First-principles data

compound	space group	theory	result
C34H26	P-1	r2SCAN+rVV10 shifted to the HSE06 gap	calculated onset energy in excess of the band gap E_g 0.16 eV; direct absorption onset at α = 10 μm⁻¹ 2.60 eV; absorption coefficient at 589 nm from direct transitions 0.00 per μm; η_max of an ideal 0.5 μm thick solar cell (direct transitions only) 9.2 %
tetragonal Al3Au4CuSr2	P-4m2, No. 115	r²SCAN	color coordinate L* 87; CIE a* 0.00; b* value 7; C* 7